compound  space group  functional  Hill-averaged shear modulus GH [GPa]  VRH Young's modulus [GPa]  elastic modulus C11 [GPa]  elastic modulus C12 [GPa]  elastic modulus C13 [GPa]  elastic modulus C33 [GPa]
Ag5Pt  P-62m, No. 189  PET-MAD-S 1.6 (machine-learned potential)  33.53  91.07  152.8  88.16  75.52  177.3